With r²SCAN+rVV10, we obtain for HfCl4 adsorbed on a full inhibitor layer of diethyl sulfide (bound by Et2S → C2H5S* + C2H5*; 2.5 per nm²), less one molecule per cell, on bare Ru(0001) (1.57 nm² cell) (remark: not checked against measurements) a molecular adsorption energy (negative if bound) of -2.92 eV.